Relaxed structures from a DFT study of interstitial Si near the interface of SiO2 on Si3N4

They can include metastable forms and reference structures, such as a clean host or a free molecule. Learned potentials proposed many of the starting structures, and made any amorphous part.

A periodic cell (H11N81O75Si98, charge +4), relaxed in r2SCAN:
265
Lattice="11.3 0 0 0 11.3 0 0.0291 0.0511 25.4063" pbc="T T T"
O 6.297 10.137 0.128
Si 6.881 8.625 0.234
N 1.807 6.476 0.327
Si 3.21 9.728 0.297
O 10.523 10.584 0.301
O 8.986 5.898 0.38
N 10.721 7.866 0.417
Si 9.646 2.245 0.655
O 4.989 5.938 0.803
N 4.186 8.364 0.809
N 1.678 9.265 0.874
O 11.081 2.957 0.952
Si 1.15 2.021 1.051
Si 6.11 4.798 1.061
N 3.776 11.14 1.099
N 8.299 3.075 1.24
Si 3.478 3.823 1.307
Si 5.511 10.914 1.262
Si 10.023 6.612 1.387
N 6.258 1.036 1.606
O 2.557 2.534 1.67
N 5.087 3.511 1.718
N 9.274 0.862 1.828
N 6.64 7.976 1.843
Si 1.547 6.134 1.942
Si 10.633 11.114 1.855
Si 7.775 1.58 2.037
N 11.221 5.519 1.989
N 0.672 0.886 2.22
N 2.729 4.962 2.329
N 7.109 5.268 2.416
Si 5.027 8.398 2.36
Si 1.309 9.188 2.567
Si 5.522 2.161 2.715
Si 8.037 3.872 2.735
N 5.189 10.047 2.781
Si 7.414 6.898 2.916
N 9.159 7.074 2.923
H 10.271 9.051 2.928
N 10.985 9.769 2.851
Si 3.751 11.034 2.89
N 1.497 7.541 3.066
N 7.093 2.539 3.387
Si 10.99 4.623 3.425
H 3.682 6.826 3.451
N 2.385 10.183 3.51
N 4.312 1.264 3.636
N 0.879 3.435 3.746
N 9.476 3.883 3.692
N 4.436 7.457 3.689
Si 0.703 1.704 3.822
Si 2.393 4.241 3.837
H 9.687 1.535 3.852
N 10.454 1.324 4.471
N 11.186 5.99 4.649
Si 9.698 6.736 4.551
N 6.872 7.221 4.609
N 2.442 5.668 4.73
Si 1.367 6.919 4.702
N 1.947 1.143 4.91
N 3.434 3.513 4.996
Si 3.523 1.851 5.103
Si 1.89 10.715 5.086
H 7.393 2.386 5.185
Si 5.252 7.129 5.157
N 8.553 5.515 5.291
Si 9.046 3.882 5.384
N 0.328 10.392 5.671
Si 10.281 0.295 5.764
N 8.04 2.644 5.946
N 9.273 7.786 5.866
Si 3.304 4.963 5.96
N 4.871 5.636 6.046
Si 7.828 6.83 6.002
N 1.855 7.703 6.197
N 3.082 10.143 6.229
H 10.924 4.874 6.259
N 8.918 10.676 6.284
H 5.56 10.628 6.441
N 5.076 8.227 6.543
N 10.221 4.207 6.582
N 4.184 1.518 6.684
Si 3.348 8.524 6.764
Si 9.309 9.091 6.919
Si 4.29 11.121 6.975
N 10.742 0.852 7.292
N 2.27 5.166 7.369
N 7.008 6.542 7.449
Si 0.371 10.636 7.369
Si 7.448 2.465 7.545
Si 5.799 5.247 7.461
N 6.057 3.525 7.653
Si 1.821 6.797 7.719
N 7.703 9.156 7.772
Si 7.982 10.894 7.758
N 6.791 0.851 7.937
Si 6.343 8.128 7.886
N 10.767 9.298 7.965
Si 4.658 2.537 8.085
N 1.631 0.209 8.157
N 0.545 3.175 8.25
Si 10.213 3.805 8.238
N 3.175 7.69 8.3
Si 0.522 1.49 8.398
N 8.908 2.718 8.499
Si 1.948 4.069 8.628
N 4.22 10.834 8.707
N 3.233 3.065 8.874
N 4.894 5.527 8.862
N 0.596 6.958 8.936
N 8.876 11.179 9.207
Si 5.654 0.372 9.257
Si 0.253 8.611 9.304
Si 4.287 7.005 9.433
Si 2.602 10.965 9.442
N 10.179 4.905 9.536
N 5.601 8.15 9.482
Si 9.395 1.485 9.607
H 5.253 4.972 9.632
N 5.086 1.864 9.714
N 1.717 9.535 9.879
N 11.092 1.303 9.969
H 9.317 4.914 10.064
N 1.668 4.801 10.168
Si 0.226 5.746 10.182
Si 3.556 2.293 10.421
N 6.448 10.669 10.357
N 2.414 0.983 10.69
Si 8.047 11.19 10.697
N 10.908 8.7 10.89
Si 5.856 9.143 10.855
N 8.436 1.588 11.008
N 3.819 6.485 11.011
H 8.779 7.085 11.011
Si 0.654 0.873 11.383
Si 2.893 5.004 11.353
Si 1.176 9.216 11.477
N 3.658 3.475 11.713
Si 9.961 7.557 11.743
N 11.139 6.253 11.813
O 7.021 8.713 11.94
N 4.444 9.18 11.945
Si 3.737 7.621 12.282
N 0.949 10.679 12.293
N 8.68 10.762 12.261
N 2.024 8.005 12.425
Si 9.085 1.179 12.516
N 10.785 1.603 12.604
O 2.216 5.418 12.787
O 5.679 4.664 12.892
Si 1.111 6.598 12.921
Si 7.45 9.886 13.007
Si 4.54 3.516 13.242
N 6.068 10.98 13.182
N 9.614 8.2 13.297
Si 4.543 10.246 13.324
H 10.18 9.021 13.488
O 5.378 2.183 13.589
N 4.778 7.022 13.644
O 3.236 11.124 13.629
O 8.037 1.622 13.71
Si 6.121 5.889 13.842
Si 1.644 10.749 13.838
O 7.555 6.69 13.857
Si 6.512 1.146 13.997
Si 0.127 1.925 14.137
O 1.267 3.059 14.15
O 0.734 6.872 14.488
Si 8.479 7.881 14.524
O 3.647 3.764 14.615
O 0.858 0.564 14.658
O 1.523 9.416 14.718
N 7.549 9.354 14.662
Si 4.537 7.72 15.142
N 4.754 9.503 15.103
O 10.29 2.311 15.195
O 6.234 5.149 15.287
Si 2.281 3.307 15.408
Si 1.482 7.969 15.423
O 6.42 0.525 15.534
O 3.03 7.479 15.637
Si 6.351 10.198 15.558
O 9.17 7.761 15.966
O 2.434 1.88 16.24
O 5.616 7.354 16.317
O 1.563 4.381 16.435
Si 6.373 5.912 16.7
Si 10.252 2.081 16.79
O 10.547 5.795 16.814
O 0.9 8.199 16.897
Si 4.155 9.491 16.997
O 8.742 1.68 17.112
O 0.048 0.986 17.238
Si 9.345 6.773 17.245
O 5.88 10.012 17.249
O 7.856 6.091 17.303
Si 1.644 0.955 17.368
Si 0.272 4.697 17.423
O 1.93 10.61 17.464
O 10.65 3.394 17.605
O 5.477 5.115 17.723
Si 1.178 9.258 18.113
O 4.665 2.806 18.356
Si 8.017 1.849 18.534
O 6.918 0.686 18.576
O 7.255 3.265 18.642
O 2.224 1.597 18.738
O 9.679 7.494 18.663
O 11.036 9.714 18.666
O 4.372 0.219 18.808
Si 5.778 3.923 18.761
Si 5.846 10.883 18.773
O 0.659 5.175 18.899
Si 3.776 1.723 19.157
O 2.059 8.459 19.228
Si 9.97 8.844 19.542
O 9.081 1.493 19.674
O 8.535 9.55 19.763
O 6.04 9.879 19.992
O 5.692 4.65 20.181
O 3.822 6.603 20.198
Si 0.747 5.014 20.513
Si 2.494 7.504 20.506
O 3.925 2.169 20.685
O 1.844 3.843 20.729
Si 7.411 9.851 20.906
O 1.309 6.481 20.968
O 10.634 8.778 21.024
Si 4.814 5.656 21.095
Si 8.995 1.022 21.227
O 10.654 4.579 21.276
O 7.683 0.058 21.471
Si 3.127 3.292 21.543
O 10.253 0.084 21.59
O 2.906 8.497 21.725
O 8.956 2.446 21.99
O 3.974 4.598 21.998
O 5.794 6.58 21.96
O 7.299 8.732 22.053
Si 10.854 9.983 22.126
Si 10.046 3.574 22.441
O 1.127 10.296 22.368
O 2.664 2.47 22.827
Si 6.822 7.403 22.883
O 11.277 2.676 22.963
Si 2.195 9.239 22.962
O 8.099 6.482 23.278
O 10.122 9.465 23.47
Si 1.387 2.928 23.671
O 9.343 4.321 23.705
O 1.43 4.612 23.747
O 1.279 8.169 23.779
O 3.676 6.547 23.987
O 3.231 9.85 24.064
Si 8.332 5.354 24.431
N 6.118 7.775 24.403
Si 2.537 5.497 24.553
H 9.581 1.778 24.702
O 1.474 1.865 24.899
O 6.909 4.768 25.009
Si 4.698 7.159 25.118
Si 9.965 9.268 25.059
O 3.36 4.238 25.169
Si 1.076 7.988 25.363
O 8.451 8.893 25.362

A periodic cell (H11N81O75Si98), relaxed in r2SCAN:
265
Lattice="11.3 0 0 0 11.3 0 0.0291 0.0511 25.4063" pbc="T T T"
O 6.278 10.118 0.116
Si 6.841 8.594 0.231
N 1.775 6.441 0.332
Si 3.19 9.713 0.285
O 8.999 5.86 0.377
N 10.702 7.847 0.443
O 10.476 10.567 0.351
Si 9.631 2.234 0.697
O 4.962 5.902 0.798
N 4.161 8.346 0.798
O 11.086 2.928 0.941
N 1.654 9.252 0.865
Si 1.15 1.989 1.08
Si 6.105 4.79 1.089
N 3.761 11.13 1.068
N 8.299 3.084 1.286
Si 3.469 3.81 1.333
Si 5.497 10.899 1.262
Si 9.999 6.596 1.413
N 6.26 1.024 1.609
O 2.549 2.522 1.698
N 5.079 3.498 1.73
N 9.257 0.86 1.849
N 6.604 7.944 1.819
Si 10.608 11.112 1.908
N 11.2 5.496 2.004
Si 1.522 6.118 1.959
Si 7.767 1.583 2.075
N 0.667 0.865 2.241
N 2.712 4.953 2.337
N 7.097 5.274 2.432
Si 5.01 8.402 2.36
Si 1.298 9.183 2.569
Si 5.514 2.142 2.722
Si 8.03 3.884 2.792
N 5.193 10.042 2.781
Si 7.385 6.92 2.947
N 9.141 7.105 2.892
H 10.267 9.027 2.936
N 10.975 9.752 2.873
Si 3.748 11.01 2.872
N 1.479 7.534 3.062
N 7.07 2.536 3.408
Si 10.975 4.617 3.459
H 3.624 6.867 3.478
N 2.377 10.177 3.507
N 4.304 1.253 3.631
N 9.482 3.852 3.73
N 4.393 7.484 3.688
Si 0.704 1.699 3.842
N 0.872 3.429 3.755
Si 2.38 4.242 3.855
H 9.717 1.874 4.09
N 10.457 1.294 4.452
Si 9.659 6.735 4.531
N 11.162 6.009 4.639
N 6.826 7.39 4.572
N 2.415 5.671 4.732
Si 1.348 6.927 4.716
N 1.962 1.149 4.906
N 3.44 3.529 4.994
Si 3.529 1.864 5.104
N 8.443 5.569 5.115
Si 1.897 10.722 5.093
H 7.409 2.461 5.203
Si 5.246 7.22 5.152
Si 9.023 4.029 5.445
N 0.332 10.427 5.674
Si 10.283 0.327 5.785
N 9.268 7.803 5.84
Si 7.79 6.861 5.916
N 8.061 2.719 5.955
Si 3.317 5 5.957
N 4.875 5.68 6.019
N 1.867 7.723 6.194
N 3.088 10.167 6.233
H 10.866 4.995 6.33
N 8.922 10.707 6.284
H 5.571 10.686 6.432
N 5.081 8.293 6.546
N 10.187 4.3 6.623
N 4.193 1.548 6.68
Si 3.37 8.547 6.779
Si 9.303 9.107 6.892
Si 4.299 11.148 6.975
N 10.749 0.88 7.31
N 2.292 5.205 7.37
Si 5.8 5.294 7.435
N 7.017 6.573 7.396
Si 0.375 10.672 7.377
Si 7.475 2.509 7.549
N 6.071 3.568 7.649
Si 1.839 6.83 7.732
Si 6.352 8.159 7.847
N 7.72 9.185 7.766
Si 8.003 10.924 7.774
N 6.811 0.893 7.926
N 10.77 9.321 7.949
N 1.649 0.246 8.148
Si 4.684 2.573 8.079
N 0.595 3.191 8.248
Si 10.26 3.824 8.22
N 3.176 7.734 8.315
Si 0.544 1.53 8.401
N 8.934 2.749 8.497
Si 1.962 4.093 8.617
N 4.233 10.873 8.709
N 3.27 3.112 8.863
N 4.91 5.579 8.851
N 0.596 6.997 8.934
Si 5.683 0.404 9.249
N 8.902 11.221 9.211
Si 0.245 8.648 9.3
Si 4.311 7.064 9.431
Si 2.611 11.01 9.442
N 5.653 8.175 9.457
Si 9.425 1.524 9.599
N 10.218 4.898 9.556
H 5.279 5.026 9.618
N 5.11 1.896 9.71
N 1.697 9.599 9.88
N 11.108 1.335 9.971
N 1.694 4.856 10.147
H 9.353 4.9 10.076
Si 0.238 5.779 10.177
N 6.508 10.697 10.311
Si 3.583 2.347 10.408
N 2.43 1.041 10.685
Si 8.09 11.251 10.71
Si 5.944 9.163 10.832
N 10.885 8.746 10.881
N 8.482 1.655 11.008
N 3.833 6.557 11.011
H 8.774 7.101 11.032
Si 2.909 5.085 11.323
Si 0.666 0.951 11.378
Si 1.142 9.292 11.467
N 3.695 3.556 11.674
N 11.154 6.318 11.796
Si 9.952 7.596 11.754
O 7.136 8.82 11.925
N 4.561 9.174 11.886
Si 3.765 7.696 12.297
N 0.865 10.752 12.284
N 8.774 10.848 12.266
N 2.038 8.129 12.421
Si 9.134 1.271 12.53
N 10.857 1.718 12.626
O 2.194 5.515 12.729
O 5.714 4.839 12.818
Si 1.124 6.714 12.888
Si 7.518 10.006 13.023
N 6.143 11.133 13.047
Si 4.601 3.677 13.181
N 9.63 8.193 13.33
Si 4.706 10.23 13.286
O 3.264 10.923 13.38
H 10.205 9.006 13.532
O 5.438 2.368 13.627
O 8.069 1.746 13.688
N 4.63 7.09 13.739
Si 1.704 10.797 13.751
Si 6.016 6.034 13.871
O 7.453 6.822 13.886
Si 6.534 1.232 13.98
Si 0.263 2.091 14.122
O 1.058 3.489 14.226
O 1.431 0.951 14.441
O 3.606 4.148 14.411
O 0.749 7 14.443
Si 8.442 7.96 14.545
N 7.657 9.49 14.666
O 1.258 9.635 14.788
N 4.945 9.569 14.874
O 10.44 1.946 15.243
Si 4.478 7.975 15.223
Si 2.235 3.917 15.292
O 6.153 5.2 15.268
Si 1.401 8.128 15.427
O 6.512 0.57 15.485
Si 6.364 10.228 15.623
O 2.955 7.841 15.704
Si 3.219 1.193 15.87
O 9.078 7.666 16.003
O 2.561 2.685 16.255
O 1.524 4.975 16.347
O 5.455 7.362 16.38
Si 6.177 5.934 16.703
Si 10.504 1.84 16.856
O 0.697 8.061 16.872
O 10.263 5.569 16.951
O 8.957 1.663 17.239
O 6.229 9.908 17.214
O 0.145 0.617 17.316
Si 9.149 6.678 17.292
O 11.142 3.189 17.438
Si 0.273 4.735 17.408
O 7.639 6.09 17.374
Si 1.763 0.39 17.521
O 5.337 5.002 17.682
O 2.005 10.125 17.913
Si 1.084 8.867 18.24
O 4.624 2.699 18.422
Si 8.028 1.781 18.536
O 7.233 3.195 18.513
O 6.946 0.621 18.626
Si 5.898 10.723 18.58
O 4.441 0.102 18.689
Si 5.749 3.826 18.702
O 9.506 7.329 18.748
O 2.239 1.345 18.789
O 10.982 9.443 18.796
O 0.581 5.117 18.95
Si 3.799 1.515 19.161
O 1.865 7.906 19.273
Si 9.853 8.659 19.626
O 9.015 1.524 19.782
O 8.49 9.484 19.802
O 5.999 9.804 19.918
O 5.751 4.538 20.148
O 3.804 6.387 20.287
Si 0.716 4.801 20.537
Si 2.443 7.212 20.611
O 3.924 1.937 20.715
O 1.832 3.632 20.688
Si 7.305 9.775 20.875
Si 4.846 5.456 21.119
O 10.484 8.586 21.134
O 1.314 6.18 21.177
Si 8.918 0.913 21.275
O 10.611 4.354 21.273
Si 3.118 3.086 21.515
O 7.608 11.256 21.509
O 10.187 11.255 21.569
O 2.838 8.329 21.729
O 4.01 4.362 21.981
O 5.794 6.383 22.022
O 7.19 8.632 22.013
O 8.907 2.28 22.148
Si 10.785 9.863 22.13
O 1.075 10.163 22.298
Si 10.003 3.431 22.501
O 2.619 2.339 22.831
Si 6.782 7.317 22.889
Si 2.148 9.136 22.941
O 11.251 2.576 23.048
O 8.094 6.45 23.297
O 10.103 9.447 23.527
Si 1.383 2.847 23.704
O 9.313 4.27 23.711
O 1.425 4.529 23.759
O 1.227 8.102 23.788
O 3.646 6.491 23.991
O 3.176 9.785 24.034
Si 8.324 5.319 24.45
N 6.08 7.737 24.392
Si 2.506 5.449 24.571
H 9.534 1.775 24.744
O 1.5 1.801 24.939
O 6.898 4.747 25.026
Si 4.664 7.131 25.127
Si 9.935 9.248 25.112
O 3.338 4.198 25.188
Si 1.052 7.963 25.382
O 8.418 8.848 25.364

A periodic cell (H11N81O75Si98, charge +2), relaxed in r2SCAN:
265
Lattice="11.3 0 0 0 11.3 0 0.0291 0.0511 25.4063" pbc="T T T"
O 6.272 10.117 0.117
Si 6.841 8.596 0.232
N 1.764 6.426 0.322
Si 3.192 9.714 0.288
O 10.476 10.569 0.344
O 9.01 5.845 0.385
N 10.699 7.847 0.446
Si 9.631 2.236 0.691
O 4.961 5.898 0.8
N 4.158 8.342 0.798
O 11.093 2.925 0.913
N 1.653 9.25 0.859
Si 1.157 1.991 1.073
Si 6.105 4.789 1.092
N 3.758 11.133 1.07
N 8.303 3.089 1.29
Si 3.471 3.811 1.343
Si 5.495 10.903 1.263
Si 9.995 6.599 1.421
N 6.26 1.025 1.614
O 2.543 2.529 1.717
N 5.08 3.499 1.738
N 9.258 0.864 1.843
N 6.6 7.949 1.823
Si 10.605 11.116 1.901
N 11.196 5.502 2.016
Si 1.519 6.118 1.954
Si 7.768 1.585 2.075
N 0.662 0.874 2.239
N 2.715 4.963 2.34
N 7.091 5.279 2.44
Si 5.004 8.408 2.359
Si 1.292 9.189 2.562
Si 5.517 2.143 2.727
Si 8.025 3.888 2.792
N 5.187 10.047 2.785
N 9.13 7.11 2.904
H 10.263 9.034 2.927
N 10.971 9.761 2.873
Si 3.744 11.015 2.872
Si 7.375 6.925 2.952
N 1.472 7.541 3.054
N 7.074 2.537 3.414
Si 10.964 4.635 3.472
H 3.614 6.877 3.481
N 2.368 10.185 3.51
N 4.3 1.259 3.638
N 9.468 3.876 3.745
N 4.378 7.5 3.694
Si 0.693 1.718 3.83
N 0.861 3.447 3.762
Si 2.369 4.256 3.852
H 9.706 1.901 4.073
N 10.442 1.323 4.447
Si 9.639 6.752 4.545
N 6.811 7.406 4.586
N 2.396 5.686 4.733
N 11.144 6.03 4.657
Si 1.33 6.943 4.703
N 1.948 1.17 4.905
N 3.434 3.55 4.996
Si 3.517 1.884 5.091
N 8.425 5.59 5.149
Si 1.878 10.746 5.081
H 7.396 2.473 5.202
Si 5.229 7.247 5.156
Si 9.002 4.046 5.448
N 0.311 10.461 5.676
Si 10.259 0.359 5.773
Si 7.766 6.885 5.936
N 9.244 7.828 5.858
N 8.037 2.738 5.965
Si 3.302 5.019 5.951
N 4.848 5.718 6.046
N 1.846 7.748 6.186
N 3.057 10.2 6.248
H 10.859 4.994 6.32
N 8.897 10.74 6.288
H 5.556 10.711 6.442
N 10.177 4.304 6.623
N 5.056 8.328 6.559
N 4.174 1.576 6.685
Si 3.342 8.576 6.77
Si 9.271 9.138 6.89
Si 4.279 11.178 6.968
N 10.718 0.913 7.312
N 2.272 5.23 7.37
N 6.987 6.621 7.429
Si 0.353 10.709 7.37
Si 5.769 5.343 7.459
Si 7.445 2.552 7.55
N 6.043 3.614 7.665
Si 1.817 6.854 7.712
N 7.689 9.23 7.786
Si 7.977 10.962 7.764
N 6.788 0.931 7.94
Si 6.315 8.209 7.86
N 10.744 9.365 7.952
Si 4.659 2.61 8.064
N 1.617 0.283 8.171
Si 10.23 3.859 8.223
N 0.564 3.228 8.28
N 3.14 7.766 8.313
Si 0.511 1.569 8.388
N 8.9 2.79 8.516
Si 1.938 4.126 8.611
N 4.216 10.916 8.717
N 3.24 3.139 8.86
N 4.885 5.631 8.893
N 0.576 7.025 8.933
Si 5.658 0.457 9.246
N 8.866 11.258 9.221
Si 0.227 8.673 9.271
Si 4.268 7.121 9.434
Si 2.605 11.04 9.43
N 5.585 8.257 9.497
Si 9.39 1.563 9.602
N 10.195 4.924 9.57
N 5.094 1.946 9.715
H 5.298 5.108 9.66
N 1.708 9.613 9.873
N 11.079 1.37 9.979
H 9.302 5.006 10.034
N 1.677 4.892 10.153
Si 0.216 5.809 10.168
Si 3.576 2.401 10.396
N 6.45 10.764 10.359
N 2.427 1.079 10.722
Si 8.047 11.283 10.702
N 10.881 8.785 10.869
Si 5.837 9.257 10.864
N 8.449 1.682 11.026
N 3.784 6.649 11.036
H 8.741 7.179 11.028
Si 0.679 0.997 11.34
Si 2.892 5.144 11.313
Si 1.143 9.281 11.428
N 3.716 3.625 11.662
Si 9.939 7.645 11.739
N 11.125 6.356 11.799
O 6.98 8.853 11.996
N 4.411 9.331 11.988
Si 3.726 7.752 12.346
N 0.92 10.762 12.253
N 8.708 10.855 12.27
Si 9.08 1.267 12.529
N 1.99 8.182 12.514
N 10.817 1.679 12.637
O 2.166 5.547 12.726
O 5.801 4.902 12.764
Si 1.079 6.718 12.909
Si 7.456 10.035 13.044
Si 4.67 3.765 13.119
N 6.087 11.192 13.113
N 9.649 8.273 13.313
H 10.131 9.158 13.429
Si 4.685 10.288 13.414
O 8.06 1.742 13.739
O 5.405 2.419 13.674
N 4.678 7.146 13.734
Si 6.077 6.086 13.842
Si 1.533 10.646 13.759
O 7.506 6.881 13.902
O 3.204 11.154 13.948
Si 6.513 1.287 14.029
Si 0.174 2.137 14.094
O 1.215 3.354 14.114
O 3.693 4.321 14.345
O 1.22 0.818 14.534
O 0.747 6.907 14.497
Si 8.5 8.015 14.558
N 7.667 9.538 14.692
O 1.149 9.553 14.856
N 4.938 9.595 14.969
Si 2.405 3.788 15.159
O 6.196 5.22 15.219
O 10.431 2.149 15.283
Si 4.514 7.962 15.252
O 6.383 0.616 15.534
Si 2.708 0.81 15.473
Si 1.392 8.026 15.478
O 3.049 2.34 15.656
O 2.97 7.838 15.686
Si 6.396 10.249 15.68
O 9.21 7.683 15.973
O 1.662 4.562 16.395
O 5.515 7.358 16.382
Si 6.278 5.931 16.666
Si 10.481 1.827 16.874
O 10.42 5.529 16.877
O 0.75 7.965 16.94
O 0.209 0.587 17.152
O 8.961 1.511 17.229
Si 9.287 6.645 17.235
O 7.773 6.057 17.26
O 6.328 9.909 17.254
Si 0.34 4.617 17.446
Si 1.754 0.282 17.532
O 11.101 3.103 17.602
O 5.461 5.011 17.667
O 2.028 10.069 17.927
Si 1.108 8.791 18.305
O 4.74 2.712 18.357
O 2.346 1.436 18.478
O 7.348 3.195 18.486
O 4.452 0.083 18.572
Si 8.07 1.745 18.56
Si 5.928 10.717 18.613
O 6.922 0.657 18.689
Si 5.866 3.834 18.69
O 9.612 7.282 18.701
O 11.014 9.422 18.806
O 0.656 5.098 18.943
Si 3.885 1.532 19.036
O 1.931 7.883 19.32
Si 9.868 8.612 19.626
O 9.09 1.469 19.764
O 8.475 9.393 19.765
O 5.997 9.815 19.947
O 5.838 4.52 20.138
O 3.852 6.332 20.292
O 3.871 1.871 20.601
O 1.848 3.584 20.648
Si 0.748 4.771 20.551
Si 2.509 7.163 20.659
Si 7.329 9.733 20.882
Si 4.902 5.402 21.125
O 10.491 8.545 21.127
O 1.357 6.142 21.187
Si 8.977 0.877 21.276
O 10.635 4.332 21.261
Si 3.128 3.023 21.474
O 7.67 11.213 21.489
O 10.244 11.216 21.538
O 2.903 8.282 21.761
O 4.064 4.267 21.925
O 5.82 6.33 22.045
O 7.198 8.591 22.005
O 8.945 2.255 22.122
Si 10.82 9.822 22.129
O 1.115 10.109 22.247
Si 10.026 3.415 22.506
O 2.629 2.28 22.787
Si 6.795 7.288 22.909
Si 2.181 9.109 22.949
O 11.278 2.562 23.042
O 8.116 6.438 23.31
O 10.128 9.438 23.522
Si 1.419 2.825 23.689
O 9.32 4.252 23.702
O 1.471 4.507 23.712
O 1.235 8.092 23.785
O 3.653 6.477 23.989
O 3.189 9.784 24.035
N 6.082 7.73 24.395
Si 8.336 5.302 24.461
Si 2.512 5.437 24.57
H 9.518 1.778 24.738
O 1.541 1.801 24.936
O 6.903 4.742 25.03
Si 4.664 7.126 25.129
Si 9.936 9.247 25.111
O 3.335 4.186 25.195
O 8.415 8.849 25.343
Si 1.049 7.957 25.381
